Simulation summary

| compound | symmetry | system | functional | remark | result |
|---|---|---|---|---|---|
| V6MnCo | No. 123 | neutral H in an interstitial position (H_i), 32-atom cell, from the pure elements | HSE06 | doubtful: it includes the strain energy of another functional's geometry | formation enthalpy -0.12 eV |
| Fe4Ni5 | - | (100) slab, about 11 Å thick ({110} on the underlying cubic axes) | PBEsol | - | vacuum work function 4.50 eV |
| Hf3Ta2NbC6 | No. 2 | - | MS-B86bl | - | density of states N(E) averaged over approximately EF ± 0.4 eV 0.270 states/eV per atom |
| YO | No. 166 | - | PBEsol | - | E_form -2.98 eV/atom |
| BaFe2H6 | No. 191 | - | GAM | - | magnetization M 0.58 μ_B/atom |
| La3NOS2 | No. 12 | - | N12 | - | computed smallest direct gap 2.083 eV |
| MgScZr | - | (100) slab, about 8 Å thick, with Li for the outermost Mg | r²SCAN | - | computed VBM–CBM gap 0.00 eV |
| Zr5Rh4Cu | P4/mmm | (110) surface, 4.6 Å film | r2SCAN+SOC | doubtful: it includes the strain energy of another functional's geometry | surface energy per unit area 1.51 J m-2 |
| Cu3NiV4O14 | No. 1 | - | HSEsol | - | electron effective mass m* 4.04 m0 |
| B2 CoGa | - | Ca-on-Ga substitution (Ca_Ga), 6.25% Ca | optB88-vdW | - | density of states N(E) averaged over approximately EF ± 0.4 eV 0.569 states/eV per atom |
| BiGaO3(11-20) slab | No. 148 | 5.2 Å film | HSE06 | - | electron affinity (EA) 2.61 eV |
| Ba3CaSe4 | Cmmm | S substituting for Se (next to 5 Ba and 1 Ca), 1 in 16 | DSH | - | computed max. energy gap near EF 3.413 eV; computed energy gap between occupied and unoccupied states 3.413 eV |
| In3AsSb2 | No. 8 | Te-on-Sb substitution (Te_Sb) (next to 5 In and 1 Sb), 1 in 8 | vdW-DF-C09 | doubtful: it includes the strain energy of another functional's geometry | substitution energy E_sub -0.45 eV |
| Be2CuGaS4 | No. 121 | - | PET-MAD-S 1.6+D3(BJ) (machine-learned potential) | - | arithmetic mean of the Voigt and Reuss shear moduli 47.89 GPa; aggregate Young's modulus Y (VRH) 122.3 GPa; elastic tensor component C11 131.5 GPa; elastic tensor component C12 68.15 GPa; elastic tensor component C13 72.21 GPa; elastic tensor component C33 136.0 GPa |
| rock salt InP | No. 225 | Ag-on-In substitution (Ag_In), 12.5% Ag | r²SCAN | - | lattice parameter along the a axis 5.481 Å; mean dopant–neighbour distance over the 6 closest atoms 2.684 Å; change in cell volume per atom -0.814 % |
| RhAg7 | No. 225 | - | SOGGA | - | Poisson's ratio νH in the Hill approximation 0.372 |
| KHfBr3 | No. 194 | - | HSE06 | - | computed VBM–CBM gap 0.00 eV |
| La2CoCuO6 | R-3 | neutral Co-on-Cu antisite, 40-atom cell | PBEsol | - | mean outward displacement of first-shell atoms from the defect site -0.055 Å; largest host-atom relaxation distance 0.069 Å |
| ordered Ge0.8Si0.2 | No. 8 | P-on-Si substitution (P_Si) (site 2 of 2), 1 in 6 | HSE06 | - | substitution energy E_sub 0.82 eV |
| Zr2GaN | No. 160 | neutral vacancy on the Zr sublattice (V_Zr) (site 1 of 2), 28-atom cell | r2SCAN+D3(BJ) | - | density of states N(E) averaged over approximately EF ± 0.4 eV 0.377 states/eV per atom |
| Zr4MoIn3 | No. 123 | neutral vacancy on the In sublattice (V_In) (12-fold site), 32-atom cell | HSE12s | - | density of states N(E) averaged over approximately EF ± 0.4 eV 0.500 states/eV per atom |
| ordered MoSSe0.5Te0.5 | No. 6 | - | MACE-MPA-0+D3(BJ) (machine-learned potential) | - | atomic volume 20.1 Å3/atom |
| Pd6AuIn8(10-11) slab | No. 148 | 12.5 Å film | rev-vdW-DF2 | - | vacuum work function 4.52 eV |
| Nb2Cu | P4/nmm | - | r²SCAN | - | atomic volume 16.1 Å3/atom |